We ran detailed balance with unit sticking on r²SCAN+rVV10//rev-vdW-DF2 on N2 adsorbed on Ni/Si-terminated NiSi(010) (axes b < a < c) (remark: the same calculation in rev-vdW-DF2 missed its lab check on binding energies) and found that its log10 of the desorption rate constant in s⁻¹ (200 °C) is 11.4, its log10 of the desorption rate constant in s⁻¹ (300 °C) is 12.0 and its log10 of the desorption rate constant in s⁻¹ (400 °C) is 12.3.
When the band of the N-H stretch of hydrogen-bonded NH2 bonded to Si (one mode per cell) at the reacting site after the step N-H* + Hf(NMe2)4 → N-Hf(NMe2)3* + HNMe2 on (0001) face of beta-Si3N4 carrying 6.0 NH2 sites and 6.0 NH sites per nm² (lateral cell size 1.5 nm²) is calculated with rev-vdW-DF2 (remark: not checked against measurements; the product may have lower forms), the infrared intensity (per cell, field normal to the surface) is 78 km/mol.
When fluorine adatom on free-standing single-layer 1T-HfSe2 is calculated with dielectric-dependent range-separated hybrid r²SCAN, the most stable charge with Fermi level in mid gap is -1 e, the highest stable charge is 0.00 e and the lowest stable charge is -1 e.
We ran PBEsol ΔSCF on r²SCAN+rVV10 geometries on a Cl atom (in Cl3W; bonded to W, and to Ru of the surface) of the adsorbed product of the step WCl4* → WCl3* + Cl* (earlier: WCl5 dissociates at its bond to Cl) on bare Ru(0001) surface (surface coverage 0.99 nm⁻²) (remark: not checked against measurements; the product may have lower forms) and found that its core-level Cl 2p3/2 binding-energy shift (relative to Cl bonded to H in gaseous HCl, after adding the adsorbate-free surface's work function) is -3.19 eV.
When the gas-phase dissociative electron attachment e⁻ + Hguan → CH3CHNC(N(CH3)2)NHCH(CH3)2 + CH3⁻ (parent molecule: N,N'-diisopropyl-N'',N''-dimethylguanidine) is calculated with PBE0-D3(BJ)//ωB97X-D3(BJ) (remark: not checked against measurements), the thermochemical threshold energy at 0 K is 3.13 eV.
When Na occupying an interstitial site at a (111) extrinsic fault in silicon carbide [F-43m] (charge state +1) is calculated with PBEsol on r²SCAN geometries (remark: not checked against measurements), the segregation energy (on the lowest site in or beside the fault, negative if bound, from the side of the polar fault on which the guest's energy is lower) is -1.223 eV.
We ran r²SCAN+rVV10 on one Ne atom in organosilicate glass (SiCOH) with one methyl group to each Si (modelled as Si22C22O33H66) (at one cell's lowest site, centred 2.48 Å from the nearest atom of the undisturbed glass, closest contact Ne to H 2.69 Å, at rest) (remark: the glass is a bond-switching model) and found that its Bader charge of Ne is -0.02 e, its largest displacement of an atom of the glass is 1.74 Å and its strain energy of the glass is 0.00 eV.
When wurtzite ZnO with In on 4.17% of the cation sites and compensating vacancies on 2.08% of the cation sites (stress-free, one quasi-random Zn45In2O48 cell) is calculated with DFT (LDA) (remark: the same calculation in HSE06 missed its lab check), the calculated band gap (counting any defect levels) is 0.52 eV.
We ran r²SCAN ΔSCF on r²SCAN+rVV10 geometries on a C atom (in CH3; bonded to 3 H, and to Si of the surface) of reacted GaMe3 (split into C2H6ClGa (with Cl from the slab, with no bond to the surface) and CH3 (on Si)) on Si(100)-(2×1), with one Cl on each dimer atom (coverage 0.85 per nm²) (remark: not checked against measurements; other products may be lower) and found that its core-level C 1s binding-energy shift (relative to C bonded to 3 H and Ga in gaseous GaMe3) is -0.26 eV, its initial-state part of the C 1s shift (relative to C bonded to 3 H and Ga in gaseous GaMe3) is 1.65 eV and its final-state (screening) part of the C 1s shift (relative to C bonded to 3 H and Ga in gaseous GaMe3) is -1.91 eV.
When star-C4 adsorbed on Al-terminated Al3Ta(110) (star-C4: three bare carbon atoms around a fourth) is calculated with rev-vdW-DF2, the shortest bond from adsorbate C to surface Al is 1.89 Å, the shortest bond from adsorbate C to surface Ta is 2.24 Å and the longest C-C bond length within the adsorbate is 1.46 Å.
We ran transition-state theory on HSE06-D3(BJ)//r²SCAN+rVV10 with a ωB97M-V cluster correction on the etch step (*GeH)(*Si)2Si(OH) + H2O(g) → (*Si)2Si(OH)2 + *GeH2 (H2O breaking the Si-Ge dimer bond) on H-covered Si0.5Ge0.5(100) surface (2×1, 1 H on each dimer atom) (scission of the 2.47 Å bond at the Si center initially coordinated by one O (1.66 Å), two Si (2.35, 2.36 Å) and one Ge (2.47 Å), 1.22 nm² cell) (remark: r2SCAN+rVV10 missed its lab check on barriers; one random arrangement of the alloy) and found that its log10 of the rate of crossing the barrier in s⁻¹ (from the gas at 1 Torr, per free site, 25 °C) is -11.5, its log10 of the rate of crossing the barrier in s⁻¹ (from the gas at 1 Torr, per free site, 250 °C) is -5.7, its log10 of the rate of crossing the barrier in s⁻¹ (from the gas at 1 Torr, per free site, 600 °C) is -2.5, its log10 of the rate constant of crossing the barrier in s⁻¹ (from the adsorbed state, 25 °C) is -7.6, its log10 of the rate constant of crossing the barrier in s⁻¹ (from the adsorbed state, 250 °C) is 0.6 and its log10 of the rate constant of crossing the barrier in s⁻¹ (from the adsorbed state, 600 °C) is 4.9.
We ran LAK on r²SCAN geometries on an O atom (bonded to 1 In and 2 Ga; 3.44 Å from the defect) at an O vacancy holding one H (charge +1; as H on metal; the missing O was bonded to 1 In and 2 Ga; nearest metals Ga at 1.8 Å, Ga at 2.2 Å, In at 2.3 Å, In at 3.2 Å and Ga at 3.2 Å) in amorphous indium-gallium oxide (3:1 In:Ga) (remark: such values missed their lab check; a learned potential made the glass) and found that its quadrupole coupling C_Q of ¹⁷O is 5.79 MHz.
When an O atom (neighbours Ga at 1.92 Å (which has 4 O), In at 2.11 Å (5 O), In at 2.17 Å (5 O), In at 2.27 Å (6 O)) in In-Ga-Zn oxide (amorphous, 2:1:1 metal atomic ratio) (pristine structure from quench run 5) is calculated with DFT (r2SCAN) (remark: not checked against measurements; a learned potential made the glass), the initial-state O 1s binding-energy shift (relative to its element's mean in the defect-free film) is 0.62 eV.
We ran ωB97X-D3(BJ) on gaseous AlBrI (name: bromoiodoaluminium) and found that its Al-Br distance is 2.257 Å, its Al-I distance is 2.460 Å and its Br-Al-I angle is 118 degrees.
We ran r²SCAN-D4//ωB97X-D3(BJ) on the gas-phase ion-pair formation e⁻ + ZrCl3(StBu) → ZrCl3⁻ + StBu⁺ (rearranged) + e⁻ (remark: not checked against measurements; a ground state's spin is unsure) and found that its thermochemical threshold energy at 0 K is 8.57 eV.
We ran RPBE//rev-vdW-DF2 on CH3O* dissociation to CH3* + O* over ε-TaN(10-11) with N termination and found that its activation barrier from the adsorbed reactant is 1.20 eV.